Calculated properties

Q: What does r2SCAN give for Zr3GeO8 in I-42m?
A: The LTC in the direction of easiest heat flow at 300 K from the phonon Boltzmann equation at the r2SCAN level is 4.91 W m⁻¹ K⁻¹.

Task: estimate the r2SCAN result for Ta4Tc in I4/m.
Answer: E_form -0.3 eV per atom

Task: estimate the r2SCAN+rVV10 result for the (11-20) surface of Zr6CuBi2 in P-62m.
Answer: specific surface energy 1.7 J/m2

Task: estimate the r2SCAN result for cristobalite-type BAsO4 in I-4.
Answer: density ρ 3.63 g/cc, energy above the convex hull of competing phases -50 meV per atom and cohesive energy Ec 5.18 eV per atom
Experiment gives it a density of 3.64 g/cm³.

Q: What does HSEsol give for Hg2ZnS3 in Cmc2_1?
A: The computed Eg^dir is 1.22 eV, the computed Eg (with SOC) is 1.21 eV, the density ρ is 6.80 g/cc and the energy above the convex hull of competing phases is 5 meV per atom.

Task: estimate the revTPSS result for Nb4NiBi2 in I4/mcm.
Answer: magnetic moment 0.0 Bohr magnetons per atom

Task: estimate the r2SCAN result for MgIn2S4(210) in P4_122.
Answer: specific surface energy 0.6 J/m2

Task: estimate the r2SCANh result for CaNb6O16 in Amm2 (remark: without LO-TO splitting).
Answer: ω_max(Γ) 899 cm^-1